First-principles data

HSE predicts that tetragonal Sc2VPO8 (I-4m2) (under 3 GPa) has a volume of 11 Å3/atom.
BEEF-vdW predicts that IrPtAg3Al5 (P4mm) has a volume of 16 Å3/atom.
HSE06+D3 gives monoclinic C10H4Cl2N4Te4 (P21/c) a volume of 16 Å3/atom.
r²SCAN predicts that tetragonal BaCdPt (P4/nmm) has a volume of 27 Å3/atom.